Computed values

TiRhPdCu [Pmmm]
functional: r2SCAN
ρ: 9.724 g/cc
avg. NN distance rNN: 2.598 angstrom
unit cell dimension a: 3.501 angstrom
b-axis lattice constant: 3.841 angstrom
c-axis length: 4.074 angstrom
average distance from the Ti site to its 12 nearest neighbors: 2.694 angstrom

CHf₂N₃Ti₂ [Pmm2]
functional: PBEsol
θD from the mean sound velocity: 647.0 K

oxygen [P4₂/mnm], at a pressure of 1.5 GPa
functional: rVV10
remark: doubtful: two programs disagree under rVV10
average volume per atom: 15 Å³/atom

K₂O₄SiSr [I4̄2m]
functional: SOGGA11
theoretical direct band gap: 3.617 eV